[DFT (PBEsol)] ordered Sr0.5Ca0.5S (R-3m): CBM effective mass = 0.40 m0
[PET-MAD-S 1.6 (machine-learned potential)] MgIn2Se4 (I-42m), -0.8% biaxial strain in the (110) plane: E_strained − E_unstrained = 0.860 meV/atom, average in-plane stress (tensile positive) = -0.598 GPa
[DFT (LDA)] BaO (F-43m): calculated lowest direct band-gap energy E_dir = 3.281 eV; vs experimental value: BaO (NaCl type, Fm-3m): smallest direct gap 3.98 eV (single crystal, 2 K, direct gap at X point)
[PBEsol+DMFT] Sc2CrMn2Fe (C2/m): largest persistent d-electron local moment in the paramagnet = 2.067 μB, largest equal-time local magnetic moment of any d shell = 2.831 μB
[DFT (r2SCAN)] CsRbY2Se4 (P-6m2): directionally averaged hole effective mass (harmonic mean) = 0.615 m0
[PET-OMat-S+D3(BJ) (machine-learned potential)] Cs4H4TeSSe2 (Cm): formation enthalpy = -0.73 eV atom⁻¹
[DFT (r2SCAN)] SrInP (P3m1): crystal density = 4.519 g/cm3, average nearest-neighbor distance ⟨d_NN⟩ = 2.820 angstrom, a = 4.190 angstrom, length of lattice vector c = 5.640 angstrom, average distance from the P site to its 6 nearest neighbors = 2.867 angstrom
[DFT (PBEsol)] V3GaO8 (Cm), -2.4% uniaxial strain along [010] (remark: without LO-TO splitting): top zone-centre optical mode = 926 cm-1